DFT results

Compound & Symmetry & System & Functional & Remark & Result \\
\hline
gas-phase dissociation InCl2(NMe2) → InCl2 + NMe2 & - & - & B2GP-PLYP-D3(BJ)//ωB97X-D3(BJ) & not checked against measurements & BDE at 0 K 2.41 eV \\
bare W(110) slab & - & reaction Mo(C6H6)2 → C12H11Mo* + H* (by C-H scission) at a full inhibitor layer of bis(dimethylamino)dimethylsilane (bound by SiMe2(NMe2)2 → SiC4H12N* + C2H6N*; 1.3 per nm²), less one molecule per cell,, supercell area of 1.48 nm² & rev-vdW-DF2//r²SCAN+rVV10 & not checked against measurements & activation energy from the adsorbed state 0.33 eV \\
aqueous [Ru(NH3)5(H2O)]²⁺ & - & octahedral, singlet & ωB97M-V/SMD//B3LYP-D4 with no outer waters & - & lowest Wiberg bond order from Ru to ammonia 0.36; highest Wiberg bond order from Ru to ammonia 0.42; Wiberg index of the ruthenium–water bond 0.23 \\
atomic Cl adsorbed on Ni/Si-terminated NiSi(111) precovered with 1.9 acac per nm² & - & 1.54 nm² cell, acac: acetylacetonate & rev-vdW-DF2 & - & sum of net atomic Bader charges over the adsorbate -0.74 e; ΔΦ (after minus before adsorption) 0.09 eV; highest-frequency harmonic mode of the adsorbate 293 cm^-1 \\
the gas-phase dissociation AgCl(PH3)⁺ → AgCl⁺ + PH3 & - & - & ωB97M-V//ωB97X-D3(BJ) & not checked against measurements & energy of dissociation at 0 K 1.76 eV \\
non-crystalline InGaZnO4 & - & reaction Zn-O + H2O → Zn-OH + H-O of one molecule with one Zn-O bond, one typical site with d(Zn–O) = 1.89 Å, CN(attacked Zn) = 4 O, CN(leaving O) = 2 Ga + 1 Zn, angles at O = 114° and 128° to this bond & r²SCAN on r²SCAN+rVV10 geometries & barely checked against measurements; a learned potential made the glass; other bonds change too; probably about 0.2 eV too low, to judge by coupled cluster on molecules; the search is unsure in glasses with a metal; includes the molecule's move from another atom, where it may react more easily; the attacked bond doesn't fully break & activation barrier ΔE‡ referenced to the molecule's most stable precursor state at the bond 1.28 eV \\
amorphous WO3 slab with a surface OH density of 4.1 per nm², modeling the native oxide on tungsten & - & reaction O-[C3H9Si]* + HfCl4 → O-HfCl3* + [C3H9Si]Cl at a full inhibitor layer of (dimethylamino)trimethylsilane (bound by SiMe3(NMe2) + H* → SiC3H9* + C2H7N; 2.7 per nm²), A = 1.46 nm², P = 10 Pa & transition-state theory on ωB97M-V//r²SCAN+rVV10 & not checked against measurements; from a constrained structure, not a true saddle; one patch of a glass that a learned potential made; with estimated vibrations & log10 of the rate constant from the adsorbed state in s⁻¹ at 250 °C -4.9 \\
wurtzite BeO & P63mc & F on O's site next to interstitial H, charge 0 & r2SCAN & such values missed their lab check, which had only other elements & initial-state contribution to the Be 1s XPS binding-energy shift from the pristine crystal, averaged over 2 atoms 1.6 Å from the defect centre -0.06 eV; initial-state Be 1s BE shift vs. pristine bulk (one atom at 2.1 Å from the defect center, lower-valued of 2 distinct environments there) 0.18 eV; Be 1s BE shift vs. defect-free bulk in the initial-state approximation (single atom 2.1 Å from the defect centre, higher-valued of 2 environments at this distance) 0.26 eV; initial-state Be 1s core-level binding energy shift relative to the pristine crystal for an atom 2.5 Å from the defect center 0.30 eV; initial-state Be 1s core-level binding energy shift relative to the pristine crystal for an atom 2.8 Å from the defect center 0.15 eV; initial-state contribution to the Be 1s XPS binding-energy shift from the pristine crystal, averaged over 2 atoms 3.7 Å from the defect centre -0.19 eV \\
one Y atom on free-standing pristine monolayer h-BN & - & - & rev-vdW-DF2 on r²SCAN+rVV10 geometries & the same calculation in r2SCAN+rVV10 missed its lab check & E_bind at the most favourable binding site, free-atom reference, positive when bound 0.57 eV; penetration transition-state energy vs. free atom 5.29 eV \\
O-vacancy defect in a-In-Ga-Zn-O of metal composition In:Ga:Zn = 1:1:4 (atomic) & - & Fermi energy at E_C, chemical potential set by ½O2 & DD-PBE0 & a learned potential made the glass; not checked against measurements & root-mean-square deviation of the formation energy from its site average, charge +2 0.65 eV \\
gas-phase reaction MgCp(CF3) → MgCp + CF3 & - & - & CCSD(T)//PBE0-D3(BJ) & not checked against measurements & BDE_298 289.4 kJ/mol \\
Al3Hf & I4/mmm & Hf on Al's site paired with one Al vacancy, D022 structure & r²SCAN + transition-state theory with r²SCAN vibrations & this method missed its lab check on diffusion in compounds; its lowest form is Hf vacancy plus 2 × Hf on Al's site & log10 D_defect (cm²/s) at 300 °C, in-plane (⊥ c) -17.9 \\